Simulation summary

## initially bare TiN(100), then modified (N replaced by 2 O: 2.8 per nm²), recoil ejection of TiO from the surface, kick along the outward normal to the group TiO as a whole, which has 3 Ti-N and 2 Ti-O bonds to the surface and whose Ti lies 1.64 Å below the highest atom, 0.71 nm² cell at 0 K, one trajectory after a recoil of 6.981 eV
r2SCAN molecular dynamics results
mag. moment on the TiO (atomic spheres, 152.31 fs): 1.12 μB